Ba4Mg2BiAsSb2 in Pm
functional: DFT (PBEsol)
calculated band-gap energy: 0.52 eV

Hf2MoPt intermetallic in Fm-3m
functional: SCAN
calculated band-gap energy: 0.00 eV